YCo2Sb2 in P4/nmm
functional: r²SCAN
plasma energy ħω_p: 4.01 eV
rms Fermi velocity ⟨v_F²⟩^(1/2): 4.70 ×10⁵ m/s
ρλ: 15.1 ×10⁻¹⁶ Ω m²
minimum unscreened plasma frequency: 3.19 eV
largest principal plasma frequency: 4.36 eV
product of bulk resistivity and mean free path (ρ0λ) along the optimal axis: 12.9 ×10⁻¹⁶ Ω m²

Mg₈CuIn₂ in Immm, #71
functional: r²SCAN
plasma energy ħω_p: 5.38 eV
rms Fermi velocity ⟨v_F²⟩^(1/2): 8.42 ×10⁵ m/s
ρλ: 15.2 ×10⁻¹⁶ Ω m²
minimum unscreened plasma frequency: 5.17 eV
largest principal plasma frequency: 5.50 eV
product of bulk resistivity and mean free path (ρ0λ) along the optimal axis: 14.9 ×10⁻¹⁶ Ω m²

Sr₃IrIn₃Ge₂ in P6̄2m, #189
functional: r²SCAN
plasma energy ħω_p: 3.10 eV
rms Fermi velocity ⟨v_F²⟩^(1/2): 3.51 ×10⁵ m/s
ρλ: 22.0 ×10⁻¹⁶ Ω m²
minimum unscreened plasma frequency: 2.31 eV
largest principal plasma frequency: 3.42 eV
product of bulk resistivity and mean free path (ρ0λ) along the optimal axis: 18.2 ×10⁻¹⁶ Ω m²

LaPt3Cu2 in P6/mmm
functional: r²SCAN
plasma energy ħω_p: 4.38 eV
rms Fermi velocity ⟨v_F²⟩^(1/2): 5.47 ×10⁵ m/s
ρλ: 14.8 ×10⁻¹⁶ Ω m²
minimum unscreened plasma frequency: 3.91 eV
largest principal plasma frequency: 5.20 eV
product of bulk resistivity and mean free path (ρ0λ) along the optimal axis: 11.3 ×10⁻¹⁶ Ω m²

Sr₃Pd₂Zn₃ in Cmcm, #63
functional: r²SCAN
plasma energy ħω_p: 3.07 eV
rms Fermi velocity ⟨v_F²⟩^(1/2): 4.24 ×10⁵ m/s
ρλ: 24.7 ×10⁻¹⁶ Ω m²
minimum unscreened plasma frequency: 2.33 eV
largest principal plasma frequency: 3.71 eV
product of bulk resistivity and mean free path (ρ0λ) along the optimal axis: 18.0 ×10⁻¹⁶ Ω m²

HfRuRhGe in I-4m2
functional: r²SCAN
plasma energy ħω_p: 4.76 eV
rms Fermi velocity ⟨v_F²⟩^(1/2): 7.29 ×10⁵ m/s
ρλ: 16.0 ×10⁻¹⁶ Ω m²
minimum unscreened plasma frequency: 1.91 eV
largest principal plasma frequency: 7.78 eV
product of bulk resistivity and mean free path (ρ0λ) along the optimal axis: 5.94 ×10⁻¹⁶ Ω m²

Y₂TiAl₃ in R3̄m, #166
functional: r²SCAN
plasma energy ħω_p: 1.55 eV
rms Fermi velocity ⟨v_F²⟩^(1/2): 2.68 ×10⁵ m/s
ρλ: 60.0 ×10⁻¹⁶ Ω m²
minimum unscreened plasma frequency: 1.47 eV
largest principal plasma frequency: 1.59 eV
product of bulk resistivity and mean free path (ρ0λ) along the optimal axis: 57.7 ×10⁻¹⁶ Ω m²

Ca₄CuAg₃ in Pmm2, #25
functional: r²SCAN
plasma energy ħω_p: 4.75 eV
rms Fermi velocity ⟨v_F²⟩^(1/2): 6.10 ×10⁵ m/s
ρλ: 14.8 ×10⁻¹⁶ Ω m²
minimum unscreened plasma frequency: 4.06 eV
largest principal plasma frequency: 5.70 eV
product of bulk resistivity and mean free path (ρ0λ) along the optimal axis: 10.7 ×10⁻¹⁶ Ω m²

Mg₂Ni₂Ge in Immm, #71
functional: r²SCAN
plasma energy ħω_p: 5.47 eV
rms Fermi velocity ⟨v_F²⟩^(1/2): 7.29 ×10⁵ m/s
ρλ: 12.7 ×10⁻¹⁶ Ω m²
minimum unscreened plasma frequency: 3.25 eV
largest principal plasma frequency: 8.02 eV
product of bulk resistivity and mean free path (ρ0λ) along the optimal axis: 6.30 ×10⁻¹⁶ Ω m²

Ni₂GaGe₂ in Pmmn, #59
functional: r²SCAN
plasma energy ħω_p: 5.05 eV
rms Fermi velocity ⟨v_F²⟩^(1/2): 6.78 ×10⁵ m/s
ρλ: 14.1 ×10⁻¹⁶ Ω m²
minimum unscreened plasma frequency: 3.72 eV
largest principal plasma frequency: 5.60 eV
product of bulk resistivity and mean free path (ρ0λ) along the optimal axis: 11.5 ×10⁻¹⁶ Ω m²

SrLa₂Si₆ in P6/mmm, #191
functional: r²SCAN
plasma energy ħω_p: 5.25 eV
rms Fermi velocity ⟨v_F²⟩^(1/2): 6.33 ×10⁵ m/s
ρλ: 11.9 ×10⁻¹⁶ Ω m²
minimum unscreened plasma frequency: 3.48 eV
largest principal plasma frequency: 5.94 eV
product of bulk resistivity and mean free path (ρ0λ) along the optimal axis: 9.53 ×10⁻¹⁶ Ω m²

chromium gallium carbide in P6₃/mmc, #194
functional: r²SCAN
plasma energy ħω_p: 2.43 eV
rms Fermi velocity ⟨v_F²⟩^(1/2): 2.68 ×10⁵ m/s
ρλ: 25.7 ×10⁻¹⁶ Ω m²
minimum unscreened plasma frequency: 1.33 eV
largest principal plasma frequency: 2.83 eV
product of bulk resistivity and mean free path (ρ0λ) along the optimal axis: 20.2 ×10⁻¹⁶ Ω m²

Sc₂SbP in P6₃/mmc, #194
functional: r²SCAN
plasma energy ħω_p: 2.86 eV
rms Fermi velocity ⟨v_F²⟩^(1/2): 5.45 ×10⁵ m/s
ρλ: 33.8 ×10⁻¹⁶ Ω m²
minimum unscreened plasma frequency: 2.16 eV
largest principal plasma frequency: 3.15 eV
product of bulk resistivity and mean free path (ρ0λ) along the optimal axis: 28.6 ×10⁻¹⁶ Ω m²

Sc₅HfAl₄ in P4/mmm, #123
functional: r²SCAN
plasma energy ħω_p: 3.11 eV
rms Fermi velocity ⟨v_F²⟩^(1/2): 3.45 ×10⁵ m/s
ρλ: 20.0 ×10⁻¹⁶ Ω m²
minimum unscreened plasma frequency: 1.54 eV
largest principal plasma frequency: 3.65 eV
product of bulk resistivity and mean free path (ρ0λ) along the optimal axis: 15.0 ×10⁻¹⁶ Ω m²

TiMnRhPt in F4̄3m, #216
functional: r²SCAN
plasma energy ħω_p: 4.38 eV
rms Fermi velocity ⟨v_F²⟩^(1/2): 3.88 ×10⁵ m/s
ρλ: 10.7 ×10⁻¹⁶ Ω m²
degree of transport spin polarisation: 14 %

SrPdSn in P21/c
functional: r²SCAN
plasma energy ħω_p: 2.53 eV
rms Fermi velocity ⟨v_F²⟩^(1/2): 5.15 ×10⁵ m/s
ρλ: 42.5 ×10⁻¹⁶ Ω m²
minimum unscreened plasma frequency: 1.81 eV
largest principal plasma frequency: 3.18 eV
product of bulk resistivity and mean free path (ρ0λ) along the optimal axis: 29.8 ×10⁻¹⁶ Ω m²